DFT results

crystal, system, theory, residual Mo vacancy count, residual S vacancy count, "number of displaced atoms remaining (interstitial, off-site or antisite)", like-atom replacement count, final displacement of the primary knock-on atom [Å]
MoS2, "recoiling Mo atom, 2H polytype, bonded to 6 S, 150-atom cell at 0 K, at r2SCAN+rVV10's lattice, kicked along [0.69 0.31 -1 -0.51], 31° from pointing at a bonded neighbour, on a line that passes 1.2 Å from the S atom 2.1 Å ahead, one trajectory after a recoil of 22.6 eV", r²SCAN molecular dynamics, 0.00, 0.00, 2, 0.00, 2.2